crystal  system  theory  effective number of nearest neighbors of N  average bond length of N [Å]
AlN in the NaCl (B1) structure containing 4.17% gallium and 4.17% lutetium on the metal sites  fully relaxed, single Al44Ga2Lu2N48 SQS  r2SCAN+rVV10  5.9  2.036
GaN with dual cation substitution by Sr (4.17%) and Hf (4.17%) in the layered-hexagonal (h-BN-type) phase, layers held planar  fully relaxed, single Ga44Sr2Hf2N48 SQS  r2SCAN+rVV10  3.5  1.957
Sr/Ge co-doped zinc-blende GaN (4.17% Sr and 4.17% Ge, as fractions of cation sites)  fully relaxed, single Ga44Sr2Ge2N48 SQS  r2SCAN+rVV10  3.9  1.947
In/Y co-doped zinc-blende AlN (4.17% In and 4.17% Y, as fractions of cation sites)  fully relaxed, single Al44In2Y2N48 SQS  r2SCAN+rVV10  3.9  1.906
Sr/Ti co-doped zinc-blende AlN (4.17% Sr and 4.17% Ti, as fractions of cation sites)  fully relaxed, single Al44Sr2Ti2N48 SQS  r2SCAN+rVV10  3.8  1.900
zinc blende GaN with Li on 8.33% of the cation sites and Ti on 16.7% of the cation sites  stress-free, one quasi-random Ga36Ti8Li4N48 cell  r2SCAN+rVV10  3.9  1.945
zinc blende AlN with In on 8.33% of the cation sites and Gd on 8.33% of the cation sites  stress-free, one quasi-random Al40In4Gd4N48 cell  r2SCAN+rVV10  3.7  1.922
rock salt AlN with Ca on 25% of the cation sites and Ge on 25% of the cation sites  stress-free, one quasi-random Al24Ca12Ge12N48 cell  r2SCAN+rVV10  4.0  2.012
AlN with dual cation substitution by Mg (16.7%) and Hf (16.7%) in the layered-hexagonal (h-BN-type) phase, layers held planar  in-plane lattice fixed to that of wurtzite (0001) at -2% biaxial strain, one Al32Mg8Hf8N48 special quasirandom structure  r2SCAN+rVV10  3.3  1.845
AlN in the NaCl (B1) structure containing 4.17% lithium and 8.33% silicon on the metal sites  fully relaxed, single Al42Si4Li2N48 SQS  r2SCAN+rVV10  5.8  2.004